Simulation summary

At the r2SCAN-D4//ωB97X-D3(BJ) level, an intermediate species in the vapor-phase ligand exchange of TiBr4 with Al(CH3)2Cl producing TiBr3Cl and Al(CH3)2Br (singlet state, old and new bonds both present) (remark: not checked against measurements) shows a H(298 K) − ΣH(free reactants, 298 K) of -41.7 kJ/mol.